| compound | symmetry | method | result |
|---|---|---|---|
| LiMgGa | Cmcm | r2SCAN meta-GGA | width of the photon-energy interval showing hyperbolic behaviour 0.00 eV; C*_ab 8; lightness L* 82; a* value 1; color coordinate b* -8; lowest of the three principal plasma energies 6.11 eV |
| SrPdAg4 | Cmmm | r2SCAN meta-GGA | formation energy -0.3 eV/atom |
| Li2PdAg2 | R-3m | r2SCAN meta-GGA | electrical resistivity at 300 K 4 μΩ·cm |
| NbRh2B2 | Cc | r2SCAN meta-GGA | average volume per atom 11 Å3/atom |